Calculated properties

compound  space group  method  remark  result
K3(N3)2Cl  P4/mmm, no. 123  r2SCAN meta-GGA  -  heat of formation -0.57 eV per atom
Rb4Ba5W7O28  P2, no. 3  r2SCAN meta-GGA  without LO-TO splitting  maximum zone-center phonon frequency (no LO-TO splitting) 963 1/cm